Task: estimate the PET-OMat-S+D3(BJ) (machine-learned potential) result for a 2D sheet of HfSnS2Se2 (space group Pm) (layer count 2).
Answer: energy of cleavage 0.35 J/m²

Task: estimate the DFT (r2SCAN) result for a neutral N-on-C antisite in TiVCN (space group P4/mmm) (32-atom cell, from the pure elements).
Answer: E_f -1.51 eV

Task: estimate the DFT (PBEsol) result for oxygen at the nitrogen position (next to 3 Hf and 3 Zr) in HfZr2N3 (space group P-3m1) (1 out of 12).
Answer: near-Fermi-level density of states (DOS, window half-width ≈ 0.4 eV) 0.312 states/eV per atom

Task: estimate the DFT-LDA result for MgHg2N2 (space group P-3m1).
Answer: near-Fermi-level density of states (DOS, window half-width ≈ 0.4 eV) 0.477 states/eV per atom

Q: What does PET-MAD-S 1.6 (machine-learned potential) give for Pd3PtGe2Si2 (space group Pm)?
A: The volume is 15.6 Å^3/atom.

Task: estimate the SevenNet-l3i5 (machine-learned potential) result for AgHg3Li12 (space group Pm-3m).
Answer: bulk modulus K 21 GPa

Q: What does DFT (r2SCAN) give for the (001) surface plane of MoAl12 (space group Im-3) (11.3 Å thin film)?
A: The near-Fermi-level density of states (DOS, window half-width ≈ 0.2 eV) is 0.410 states/eV per atom.

Task: estimate the DFT (PBE) result for TaMoGe2Si2 (space group Amm2).
Answer: a-axis length 4.687 Å, b 4.688 Å, length of lattice vector c 8.220 Å, crystallographic density Dx 8.795 g/cm³, mean NN distance 2.694 Å and average distance from Ta to its 10 nearest neighbors 2.716 Å